PET-MAD-S 1.6 (machine-learned potential) gives tetragonal La₂Pd₄Al₃Si [P4̄m2] (biaxial ε∥ = +1.6%, (100) plane) an E_strained − E_unstrained of 4.831 meV atom⁻¹ and an avg. in-plane stress (+ = tension) of 2.437 GPa.
rev-vdW-DF2 predicts that Ag2SnCl6 [R-3] (-3% biaxial strain in the (0001) plane, other dimensions held) has an E_strained − E_unstrained of 10.71 meV atom⁻¹ and an avg. in-plane stress (+ = tension) of -2.236 GPa.
PET-OMat-S (machine-learned potential) gives NiCuAl2 [Imm2] (+3% biaxial strain in the (001) plane) an E_strained − E_unstrained of 17.41 meV atom⁻¹ and an avg. in-plane stress (+ = tension) of 6.748 GPa.
rVV10 predicts that triclinic C₁₄H₄S₁₂ [P1̄] (biaxial ε∥ = -1.2%, (010) plane) has an E_strained − E_unstrained of 0.469 meV atom⁻¹ and an avg. in-plane stress (+ = tension) of -0.433 GPa.